AlBiO6W [No. 143] / r²SCAN / volume 12.5 Å³/atom